Sc2Cu2GeSiSb2 in P-4m2 | r2SCAN+SOC | electronic DOS in a window of about ±0.2 eV centered on the Fermi energy: 0.441 states/eV per atom
InB₂ in P6/mmm, #191 | DFT-r2SCAN | electronic DOS in a window of about ±0.2 eV centered on the Fermi energy: 0.271 states/eV per atom | mean Fermi velocity ⟨vF⟩: 13.20 10⁵ m/s